First-principles data

| compound | system | method | remark | result |
|---|---|---|---|---|
| amorphous SiO2 surface with Si-CH3 species at an areal density of 4.1 nm⁻² | O atom (bonded to H, and to Si of the surface) of intact adsorbed OH, coverage 0.69 per nm² | r²SCAN ΔSCF on r²SCAN+rVV10 geometries | its lab check passed, but had no case like this; one small patch, and a learned potential made the glass; at best metastable, as a reacted form is lower; a bond of the surface opens | O 1s binding energy (referenced to the vacuum level of the adsorbate-free surface, calibrated to one measured line) 537.39 eV; EB(O 1s) − EB(substrate O 1s) 0.06 eV; initial-state contribution to the substrate-referenced oxygen 1s binding-energy shift -0.51 eV; O 1s final-state shift vs. the substrate line 0.57 eV |
| OH/H2O-terminated AlN(0001) (3:1, one adsorbate on each top Al atom) | surface O atom (bonded to 2 H and Al; donating an H bond to Cl, donating an H bond to O; level with the adsorbate-free surface's top heavy atom) beside intact adsorbed SiCl4, coverage 1.00 per nm² | HSE06 ΔSCF on r²SCAN+rVV10 geometries | its lab check passed, but had no case like this; the slab has an unscreened polarization field; the surface is metastable, as it has a lower form; partly dissociated, with a bond stretched by over 18%; the slab's own field lowers the top's lines by roughly 0.55 eV against the substrate's; a bond of the surface opens | O 1s binding energy (referenced to the vacuum level of the adsorbate-free surface, calibrated to one measured line) 537.87 eV |
| amorphous Ta2O5 with a surface OH density of 4.7 nm⁻² | surface O atom (bonded to H and Ta, and to Al of the adsorbate; 0.8 Å below the adsorbate-free surface's top heavy atom; one of 2 alike) beside the adsorbed product of the step O-H* + AlCl3 → O-AlCl2* + HCl, coverage 0.79 per nm² | r²SCAN ΔSCF on r²SCAN+rVV10 geometries | its lab check passed, but had no case like this; one small patch, and a learned potential made the glass; the surface is metastable, as it has a lower form; the product may have lower forms | O 1s binding energy (referenced to the vacuum level of the adsorbate-free surface, calibrated to one measured line) 536.91 eV; EB(O 1s) − EB(substrate O 1s) 1.68 eV; initial-state contribution to the substrate-referenced oxygen 1s binding-energy shift 0.28 eV; O 1s final-state shift vs. the substrate line 1.40 eV |
| Cu(111) (clean surface) | O atom (bonded to C and Si; one of 3 alike) of intact adsorbed (3-aminopropyl)triethoxysilane, coverage 0.67 per nm² | RPBE ΔSCF on r²SCAN+rVV10 geometries | its lab check passed, but had no case like this; the hole is probably overscreened in this small cell | O 1s BE (vs. EF, one-point calibration to experiment) 532.23 eV |
| OH/H2O-terminated GaN(0001) (3:1, one adsorbate on each top Ga atom) | surface O atom (bonded to H and Ga, and to Al of the adsorbate; donating an H bond to O; level with the adsorbate-free surface's top heavy atom; one of 2 alike) beside the adsorbed product of the step O-H* + AlMe3 → O-AlMe2* + CH4, coverage 0.95 per nm² | HSE06 ΔSCF on r²SCAN+rVV10 geometries | its lab check passed, but had no case like this; the slab has an unscreened polarization field; the surface is metastable, as it has a lower form; the slab's own field lowers the top's lines by roughly 0.2 eV against the substrate's; the product may have lower forms | O 1s binding energy (referenced to the vacuum level of the adsorbate-free surface, calibrated to one measured line) 537.00 eV |
| hexagonal La2O3 with a bare (0001) surface | O atom (bonded to H and C, and to La of the surface; donating an H bond to O) of intact adsorbed iPrOH, coverage 0.83 per nm² | r²SCAN ΔSCF on r²SCAN+rVV10 geometries | its lab check passed, but had no case like this; a little less sure, as it converged slowly | O 1s binding energy (referenced to the vacuum level of the adsorbate-free surface, calibrated to one measured line) 536.69 eV |
| surface-hydroxylated m-ZrO2(-111) (4.5 OH_br/nm²) | surface O atom (bonded to H and Zr, and to Hf of the adsorbate; 0.9 Å above the adsorbate-free surface's top heavy atom) beside intact adsorbed HfBr4, coverage 0.75 per nm² | PBEsol ΔSCF on r²SCAN+rVV10 geometries | its lab check passed, but had no case like this; a bond of the surface opens | O 1s binding energy (referenced to the vacuum level of the adsorbate-free surface, calibrated to one measured line) 536.54 eV; EB(O 1s) − EB(substrate O 1s) 1.71 eV |
| bare α-Al2O3(0001) | surface O atom (bonded to 5 Al; 2.2 Å below the adsorbate-free surface's top heavy atom; one of 2 alike) beside intact adsorbed SnCl4, coverage 0.73 per nm² | PBEsol ΔSCF on r²SCAN+rVV10 geometries | its lab check passed, but had no case like this; partly dissociated, with a bond stretched by over 18%; at best metastable, as a reacted form is lower | O 1s binding energy (referenced to the vacuum level of the adsorbate-free surface, calibrated to one measured line) 535.84 eV; EB(O 1s) − EB(substrate O 1s) 0.38 eV |